Computed values

1. a 4-atom Bi cluster on β-Si3N4(10-10) with 4.5 NH2 and 4.5 NH per nm², lowest heaped or upright form: r2SCAN+rVV10 min. d(Bi–Bi), intracluster 2.97 Å, min. distance to a surface hydrogen atom 3.08 Å, overall charge state of the cluster from Bader charge analysis 0.08 e, Hirshfeld-partitioned net spin moment on the supported cluster 0.0 μB, adhesion energy of the cluster to the support, without cluster relaxation energy (positive = attractive) 0.82 eV